Simulation summary

Compound; Space group; Case; Functional; Remark; Surface energy γ [J/m^2]
ZnIn2GeN4; I-42m; (102) slab; r2SCAN+rVV10; -; 1.88
(NO)F·3HF; Cc; (111) surface; r2SCAN+rVV10; may be polar; 0.30